Computed values

Experimentally, TiSi2 (Fddd) has a work function of 3.95 eV. According to HSE, the (0001) surface of C40 TiSi2 (P6222) (6.5 Å film) has a work function of 3.73 eV.
At the GGA-PBEsol level, a (110)-oriented surface of Co4 Cu1 Ti5 (No. 123) (8.3 Å thick layer) shows a DOS within ~0.2 eV of E<sub>F</sub> of 1.026 states/eV per atom and a maximum site-projected spin moment of 0.000 Bohr magnetons.
According to r²SCAN, a neutral Y-on-Sn antisite defect (8-fold site) in La2 O2 Sn3 Y4 (No. 139) (33 atoms per supercell) (remark: doubtful: the average over energy may be far from the value at the Fermi level itself, and can even change the other way) has a DOS within ~0.4 eV of E<sub>F</sub> of 0.735 states/eV per atom.
At the r²SCAN level, a (11-20)-oriented surface of Cu4 Ga2 Sc1 Zr1 (No. 187) (8.3 Å thick layer) shows an avg. NN distance r<sub>NN</sub> of 2.546 angstrom, a slab thickness between the outermost nuclei of 6.341 angstrom and a shortest interatomic distance d<sub>min</sub> of 2.470 angstrom.
According to DFT-LDA, La1 Pt1 Sb1 (No. 186) has a DOS within ~0.4 eV of E<sub>F</sub> of 0.371 states/eV per atom.
According to HLE16, a (100)-oriented surface of Ir1 O4 Rb4 (No. 87) (12.2 Å thick layer) (remark: not the ground state) has a maximum site-projected spin moment of 1.602 Bohr magnetons.
According to DFT-LDA, a neutral Zn self-interstitial in Ca1 Pt2 Si1 Zn1 (No. 129) (30-atom cell, μ<sub>i</sub> = μ<sub>i</sub>(pure element)) (remark: doubtful: it includes the strain energy of another functional's geometry) has a formation energy of 1.34 eV.
According to vdW-DF-C09, the (100) surface of LaIrAl3 (I4mm) (6.4 Å film) has a DOS within ~0.2 eV of E<sub>F</sub> of 0.701 states/eV per atom.
At the PET-MAD-S 1.6 (machine-learned potential) level, chalcopyrite BeGeAs<sub>2</sub> shows a second-order elastic constant C<sub>44</sub> of 63.52 GPa, a Hill-averaged Poisson ratio of 0.206, a longitudinal wave velocity of the polycrystalline aggregate of 5.352 km s⁻¹, a polycrystalline shear wave velocity of 3.256 km s⁻¹ and a Debye temperature derived from elastic moduli of 395.1 K.
According to r2SCAN-L, a neutral missing O atom in O1 Pt1 Ti3 (No. 140) (40 atoms per supercell) has a DOS within ~0.4 eV of E<sub>F</sub> of 0.992 states/eV per atom.
At the OFR2 level, Al substituting for Zn in CaMgYZn (F-43m) (1 in 8) shows a DOS within ~0.4 eV of E<sub>F</sub> of 0.688 states/eV per atom.
According to r2SCAN+SOC, Se substituting for S (5-fold site) in In3 S4 (No. 2) (1/20 substitution) (remark: doubtful: it includes the strain energy of another functional's geometry) has a substitutional energy of 0.15 eV.